Simulation summary

HSE06@PBE gives BaCa2F6 [P-3m1] (+1.6% biaxial strain in the (0001) plane) a theoretical band gap of 8.77 eV.
LDA predicts that an atomically thin sheet of ordered In0.5Ga0.5Se (remark: without LO-TO splitting) has a highest zone-center phonon of 276 cm⁻¹.
PBEsol predicts that Pt3NiAl4 [R3] has a lattice constant a of 6.818 Å, a lattice constant c of 8.321 Å, a density of 11.18 g/cm³ and a mean distance to the nearest neighbour of 2.510 Å.
PBE gives NbWO4 [Pmn21] (+3.6% biaxial strain in the (001) plane) a lattice constant a of 2.900 Å, a lattice constant b of 10.36 Å, a lattice constant c of 4.772 Å, a density of 7.891 g/cm³, a mean distance to the nearest neighbour of 2.015 Å and a shortest distance from O to its first shell of neighbours of 1.989 Å.
LAK gives Sc2AlN3 [Immm] (on the lattice of Sc2GaN3) a hole mass (harmonic mean over directions) of 0.429 m_e.
BLYP gives an atomically thin sheet of ZrSnS4 an ionization energy of 6.37 eV.
PBE gives CSi3 [P-4m2] a density of states within about 0.2 eV of the Fermi level of 0.135 states/eV per atom.
PBE0@PBE predicts that Ba2ZnN2 [I4/mmm] (-1% biaxial strain in the (100) plane) has a theoretical smallest direct gap of 1.854 eV.
HSE06@PBE gives an atomically thin sheet of ordered HfSe0.75S1.25 (-1.2% biaxial strain in its plane) an ionization energy of 6.19 eV.
PBEsol predicts that TaSiGe2 [P-4m2] has a density of states within about 0.2 eV of the Fermi level of 0.751 states/eV per atom and a mean Fermi velocity of 3.400 10⁵ m/s.
LDA predicts that SnPb3O4 [I4mm] (+1.2% biaxial strain in the (001) plane) has a theoretical band gap of 0.96 eV.
CHGNet 0.3.0 (machine-learned potential) gives HfTi2Ta3N6 [Pmm2] (+0.75% uniaxial strain along [001]) an energy relative to the unstrained cell of 0.156 meV/atom and a uniaxial stress, positive in tension of 0.638 GPa.
PET-OMat-S (machine-learned potential) gives Al2NP [P3m1] (at 5 GPa) a lowest optical phonon at the zone centre (negative if imaginary) of 152.7 cm⁻¹.
PBEsol gives Sr2NbTiO6 [P4/mmm] (-1.5% biaxial strain in the (001) plane) a volume of 12.2 Å³ per atom.
PBE predicts that niobia [Pbam] (+1.5% biaxial strain in the (001) plane) has a longest distance from Nb to its first shell of neighbours of 2.127 Å and a strain normal to the (001) plane of 0.567 %.
rigid-ion Morse (force field) predicts that MgScAlO4 [R3m] (+0.8% uniaxial strain along [11-20]) has a volume of 10.8 Å³ per atom.
HSE03 predicts that rutile titania [P4_2/mnm] (+3.6% biaxial strain in the (001) plane, other dimensions held) has a theoretical smallest direct gap of 3.052 eV. When unstrained TiO2 (rutile, P42/mnm) is measured, the smallest direct gap is 3.2 eV.
PET-OMat-S (machine-learned potential) gives Cu2SiPAs [P4mm] a volume of 16.4 Å³ per atom.
PBE+D3(BJ) gives SnAsF [P3m1] a formation energy of -0.68 eV per atom.
PBEsol predicts that zinc(II) sulfide [P6_3mc] (+1.6% biaxial strain in the (0001) plane, other dimensions held) has a mean distance to the nearest neighbour of 2.336 Å, a shortest distance from S to its first shell of neighbours of 2.335 Å and a longest distance from S to its first shell of neighbours of 2.348 Å.
HSE06+D3(BJ) gives an atomically thin sheet of ordered BiSbSe0.5Te2.5 (+3% uniaxial strain along a shortest lattice vector, other dimensions held) (remark: doubtful: the k-points may have missed a band edge, or a crossing of bands) an ionization energy of 5.55 eV.
PBE predicts that TaTiN [P4/nmm] has a density of 10.54 g/cm³, a mean distance to the nearest neighbour of 2.218 Å, a lattice constant a of 3.078 Å, a lattice constant c of 8.075 Å and a mean distance from the Ti site to its first shell of neighbours of 2.252 Å.
PBE predicts that Mg4TiSiO8 [F-43m] has a formation energy of -2.84 eV per atom.
optB88-vdW gives Ag4BN2Cl [P4/mmm] a volume of 16.8 Å³ per atom.